First-principles data

DFT-HSE06 predicts that Sc_Si–Sc_Si in 4H-silicon carbide (4H polytype, charge -1, spin 1/2, on the quasi-cubic site of Si and the quasi-cubic site of Si, about C1 symmetry, nucleus: C with 4 Si at 1.89 to 1.92 Å, 3.04 Å from the atom with the most spin) has an isotropic ¹³C hyperfine coupling constant of 6.53 MHz, an anisotropic ¹³C HFC A_aniso (A∥ = A_iso + 2A_aniso) of 4.28 MHz, a N↑ − N↓ in the atom's Voronoi cell of 0.037 electrons, a local s-channel spin population (PAW-sphere projection) of 0.002 electrons and an integrated p spin density inside the atomic PAW sphere of 0.022 electrons.
DFT-HSE06 gives Mg_C–Si_C in carbon in Fd-3m (charge -1, spin 1/2, about Cs symmetry, nucleus: C with 2 C at 1.44 to 1.45 Å, 1 Mg at 1.80 Å and 1 Si at 1.94 Å, with the most spin) an isotropic ¹³C hyperfine coupling constant of 115 MHz, an anisotropic ¹³C HFC A_aniso (A∥ = A_iso + 2A_aniso) of 53.7 MHz, a N↑ − N↓ in the atom's Voronoi cell of 0.444 electrons, a local s-channel spin population (PAW-sphere projection) of 0.025 electrons and an integrated p spin density inside the atomic PAW sphere of 0.293 electrons.
PBEsol on HSE06 geometries predicts that C_B–V_B in hexagonal boron nitride (at the measured lattice, charge 0, spin 1, about Cs symmetry, nucleus: C with 3 N at 1.30 to 1.40 Å, part of the defect, 3.97 Å from the atom with the most spin) (remark: not fully relaxed) has an isotropic ¹³C hyperfine coupling constant of 0.94 MHz, an anisotropic ¹³C HFC A_aniso (A∥ = A_iso + 2A_aniso) of 1.60 MHz and a N↑ − N↓ in the atom's Voronoi cell of 0.000 electrons.
DD-PBE0 on HSE06 geometries predicts that C_O–Li_i in alpha-quartz silica in P3221 (charge 0, spin 1/2, about C1 symmetry, nucleus: C with 3 Si at 1.83 to 1.86 Å, part of the defect and with the most spin) has an isotropic ¹³C hyperfine coupling constant of 70.3 MHz, an anisotropic ¹³C HFC A_aniso (A∥ = A_iso + 2A_aniso) of 69.5 MHz and a N↑ − N↓ in the atom's Voronoi cell of 0.839 electrons.
PBEsol on HSE06 geometries gives C_O–V_O in beta-gallium oxide (charge -1, spin 1/2, on the O site with 3 Ga at a mean 1.91 Å and the O site with 4 Ga at a mean 2.01 Å, about Cs symmetry, nucleus: C with 4 Ga at 1.93 to 1.96 Å, part of the defect, 4.1 Å from the atom with the most spin) (remark: this charge is never the stable one) an isotropic ¹³C hyperfine coupling constant of 32.2 MHz, an anisotropic ¹³C HFC A_aniso (A∥ = A_iso + 2A_aniso) of 4.96 MHz and a N↑ − N↓ in the atom's Voronoi cell of 0.053 electrons.
DFT-HSE06 gives C_O–Ca_Zr in monoclinic zirconia (charge -1, spin 1/2, on the O site with 3 Zr at a mean 2.09 Å, about C1 symmetry, nucleus: C with 1 O at 1.44 Å and 2 Zr at 2.15 to 2.25 Å, part of the defect and with the most spin) an isotropic ¹³C hyperfine coupling constant of 75.5 MHz, an anisotropic ¹³C HFC A_aniso (A∥ = A_iso + 2A_aniso) of 61.4 MHz, a N↑ − N↓ in the atom's Voronoi cell of 0.698 electrons, a local s-channel spin population (PAW-sphere projection) of 0.022 electrons and an integrated p spin density inside the atomic PAW sphere of 0.333 electrons.
DFT-HSE06 predicts that C_O–W_Hf in monoclinic hafnium oxide in P21/c (charge -2, spin 1, on the O site with 4 Hf at a mean 2.20 Å, about C1 symmetry, nucleus: C with 1 W at 2.04 Å and 3 Hf at 2.10 to 2.17 Å, part of the defect, 2.04 Å from the atom with the most spin) has an isotropic ¹³C hyperfine coupling constant of -11.5 MHz, an anisotropic ¹³C HFC A_aniso (A∥ = A_iso + 2A_aniso) of -1.70 MHz, a N↑ − N↓ in the atom's Voronoi cell of 0.085 electrons, a local s-channel spin population (PAW-sphere projection) of -0.003 electrons and an integrated p spin density inside the atomic PAW sphere of 0.013 electrons.